{"compound": "aqueous Si(NH2)3-N(CH3)SiH3 + H3PO4 reaction (Si–N cleavage, SiCN cluster model)", "system": "3 additional explicit water molecules, 1 M etchant, associative pathway, not the lowest path found", "method": "ωB97M-V/C-PCM//B3LYP-D4", "remark": "this method missed its lab check; ωB97M-V's Si-N barriers are far below those from measured etch rates", "Δ‡G at 25 °C (greatest increase from the reactants or any preceding local minimum) [kJ/mol]": 35.5}
{"compound": "aqueous cleavage of the P-O bond of [P(O)(OH)2-OP(O)2(OH)]⁻ by water", "system": "microsolvated by 3 additional waters, in pure water, direct adduct-free channel", "method": "DLPNO-CCSD(T)/CBS//B3LYP-D4 plus ωB97M-V/SMD solvation", "remark": "this method missed its lab check", "Δ‡G at 25 °C (greatest increase from the reactants or any preceding local minimum) [kJ/mol]": 123.4, "log10 of the Eyring rate constant per bond (s⁻¹) in pure water at 25 °C": -8.8}
{"compound": "Ge–H bond cleavage in the germanium cluster model Ge(GeH3)(OH)2-H by OH⁻ in aqueous solution", "system": "3 additional explicit water molecules, 1 M etchant, associative pathway, not the lowest path found", "method": "LC-ωPBE-D3(BJ)/SMD//B3LYP-D4", "remark": "this method missed its lab check; ωB97M-V's barriers for Ge and SiGe are far above those from measured etch rates", "Δ‡G at 25 °C (greatest increase from the reactants or any preceding local minimum) [kJ/mol]": 110.5}
{"compound": "HF-induced Si–Si bond scission in the silicon model cluster Si(OH)3–SiH3 in the aqueous phase", "system": "6 additional explicit water molecules, 1 M etchant, associative pathway, not the lowest path found", "method": "ωB97M-V/C-PCM//B3LYP-D4", "remark": "this method missed its lab check", "Δ‡G at 25 °C (greatest increase from the reactants or any preceding local minimum) [kJ/mol]": 82.3}
{"compound": "splitting of the silicon–nitrogen bond of Si(OH)2-NH in the Si(OH)2NH(SiH2NH)2 ring, a molecular model of silicon nitride, on reaction with HF2⁻ in water", "system": "3 extra explicit H2O, [etchant] = 1 M, associative pathway", "method": "ωB97M-V/SMD//B3LYP-D4", "remark": "this method missed its lab check; ωB97M-V's Si-N barriers are far below those from measured etch rates", "Δ‡G at 25 °C (greatest increase from the reactants or any preceding local minimum) [kJ/mol]": 57.5, "log10 of the Eyring rate constant per bond (s⁻¹) at 25 °C and 1 M etchant": 2.7, "Eyring log(k_2/M⁻¹ s⁻¹) per bond at 25 °C and infinite dilution": 2.7}
{"compound": "cleavage of the Si–C bond in Si(OSiH3)(OH)2-CH3, a molecular model of low-k organosilicate glass, by the F⁻ ion in water", "system": "3 extra explicit H2O, [etchant] = 1 M, associative pathway", "method": "r2SCAN-D4/SMD//B3LYP-D4", "remark": "this method missed its lab check", "Δ‡G at 25 °C (greatest increase from the reactants or any preceding local minimum) [kJ/mol]": 151.3, "log10 of the Eyring rate constant per bond (s⁻¹) at 25 °C and 1 M etchant": -13.7}
{"compound": "aqueous cleavage of the Ti-N bond of Ti(NH2)3-NHTi(NH2)3 (a cluster model of a nitrogen-rich nitride of Ti) by OH⁻", "system": "1 M etchant, +3 explicit H2O, hydrolytic cleavage", "method": "r2SCAN-D4/SMD//B3LYP-D4", "remark": "this method missed its lab check; the metal has fewer neighbors than in many solids, so may react far more easily than its film; the metal may hold too few waters; ωB97M-V's barriers on metals are below measured ones; forms with a further bridge, which can be much lower, were left out", "Δ‡G at 25 °C (greatest increase from the reactants or any preceding local minimum) [kJ/mol]": 28.2, "log10 of the Eyring rate constant per bond (s⁻¹) at 25 °C and 1 M etchant": 7.8}
{"compound": "wet-etch step in which aqueous HF cleaves the Si-Si bond of the Si(SiH3)(SnH3)(OH)-SiH3 cluster representing SiGeSn", "system": "3 extra explicit H2O, [etchant] = 1 M, associative pathway", "method": "ωB97M-V/SMD//B3LYP-D4", "remark": "this method missed its lab check; a structure keeps a stray imaginary mode", "Δ‡G at 25 °C (greatest increase from the reactants or any preceding local minimum) [kJ/mol]": 94.1, "log10 of the Eyring rate constant per bond (s⁻¹) at 25 °C and 1 M etchant": -3.7, "Eyring log(k_2/M⁻¹ s⁻¹) per bond at 25 °C and infinite dilution": -3.7}
{"compound": "aqueous cleavage of the Ge-Si bond of Ge(OSiH3)(SiH3)2-SiH3 (a cluster model of SiGe under its native oxide) by F⁻", "system": "3 extra explicit H2O, [etchant] = 1 M, associative pathway", "method": "ωB97M-V/C-PCM//B3LYP-D4", "remark": "this method missed its lab check; ωB97M-V's barriers for Ge and SiGe are far above those from measured etch rates", "Δ‡G at 25 °C (greatest increase from the reactants or any preceding local minimum) [kJ/mol]": 137.0, "log10 of the Eyring rate constant per bond (s⁻¹) at 25 °C and 1 M etchant": -11.2}
{"compound": "the aqueous cleavage of the Y-O bond of Y(OH)2(H2O)-OY(OH)2(H2O) (a cluster model of Y2O3) by HF2⁻", "system": "3 further explicit waters, etchant at 1 mol/L, an alternative to the lowest path found, a path on which the metal first binds the new group", "method": "PBE0-D3(BJ)/SMD//B3LYP-D4", "remark": "this method missed its lab check; the metal has fewer neighbors than in many solids, so may react far more easily than its film; the metal may hold too few waters; ωB97M-V's barriers on metals are below measured ones; forms with a further bridge, which can be much lower, were left out", "Δ‡G at 25 °C (greatest increase from the reactants or any preceding local minimum) [kJ/mol]": 41.8}
{"compound": "rupture of the silicon–carbon bond of the low-k organosilicate model compound SiF3-CH3 by the OH⁻ anion in an aqueous medium", "system": "2 extra explicit H2O, [etchant] = 1 M, associative pathway", "method": "PBE0-D3(BJ)/SMD//B3LYP-D4", "remark": "this method missed its lab check", "Δ‡G at 25 °C (greatest increase from the reactants or any preceding local minimum) [kJ/mol]": 138.4, "log10 of the Eyring rate constant per bond (s⁻¹) at 25 °C and 1 M etchant": -11.5}
{"compound": "aqueous scission of the boron–nitrogen bond in B(OH)2-NHSiH3 (a molecular model for SiBN) by HF in the presence of H3O⁺", "system": "3 more waters included explicitly, 1 mol dm⁻³ etchant with its components already associated, proceeds associatively", "method": "LC-ωPBE-D3(BJ)/SMD//B3LYP-D4", "remark": "this method missed its lab check", "Δ‡G at 25 °C (greatest increase from the reactants or any preceding local minimum) [kJ/mol]": 40.4, "base-10 logarithm of the per-bond Eyring rate in s⁻¹ at 25 °C and a pre-associated etchant concentration of 1 mol L⁻¹": 5.7}
{"compound": "the aqueous cleavage of the Si-Ge bond of Si(GeH3)(OH)2-GeH3 (a cluster model of SiGe) by HF2⁻", "system": "no further explicit waters, etchant at 1 mol/L, associative path", "method": "ωB97M-V/C-PCM//B3LYP-D4", "remark": "this method missed its lab check; with so few waters the separated reactants lie too high, so the etchant seems too reactive; ωB97M-V's barriers for Ge and SiGe are far above those from measured etch rates", "Δ‡G at 25 °C (greatest increase from the reactants or any preceding local minimum) [kJ/mol]": 36.8, "log10 of the Eyring rate constant per bond (s⁻¹) at 25 °C and 1 M etchant": 6.3}
{"compound": "Ge–Ge bond scission in the Ge model cluster Ge(GeH3)2(OH)–GeH3 by F⁻(aq)", "system": "with 3 extra water molecules treated explicitly, 1 mol L⁻¹ etchant, direct pathway involving no adduct", "method": "ωB97M-V/SMD//B3LYP-D4", "remark": "this method missed its lab check; ωB97M-V's barriers for Ge and SiGe are far above those from measured etch rates", "Δ‡G at 25 °C (greatest increase from the reactants or any preceding local minimum) [kJ/mol]": 129.8, "log10 of the Eyring rate constant per bond (s⁻¹) at 25 °C and 1 M etchant": -9.9, "Eyring log(k_2/M⁻¹ s⁻¹) per bond at 25 °C and infinite dilution": -9.9}
{"compound": "aqueous cleavage of the In-O bond of In(OH)2(H2O)-OZn(OH)(H2O)2 (a cluster model of an oxide of In, Ga, Zn or Sn, such as IGZO or ITO) by HF", "system": "3 extra explicit H2O, [etchant] = 1 M, incoming ligand coordinates to the metal first", "method": "LC-ωPBE-D3(BJ)/SMD//B3LYP-D4", "remark": "this method missed its lab check; the metal has fewer neighbors than in many solids, so may react far more easily than its film; the metal may hold too few waters; ωB97M-V's barriers on metals are below measured ones; forms with a further bridge, which can be much lower, were left out", "Δ‡G at 25 °C (greatest increase from the reactants or any preceding local minimum) [kJ/mol]": 36.9, "log10 of the Eyring rate constant per bond (s⁻¹) at 25 °C and 1 M etchant": 6.3}
{"compound": "the aqueous cleavage of the Ti-O bond of TiF3-OTi(OH)3 (a cluster model of TiO2) by H3PO4", "system": "3 further explicit waters, etchant at 1 mol/L, a path on which the metal first binds the new group", "method": "ωB97M-V/C-PCM//B3LYP-D4", "remark": "this method missed its lab check; the metal has fewer neighbors than in many solids, so may react far more easily than its film; the metal may hold too few waters; ωB97M-V's barriers on metals are below measured ones; forms with a further bridge, which can be much lower, were left out", "Δ‡G at 25 °C (greatest increase from the reactants or any preceding local minimum) [kJ/mol]": 44.2, "log10 of the Eyring rate constant per bond (s⁻¹) at 25 °C and 1 M etchant": 5.0}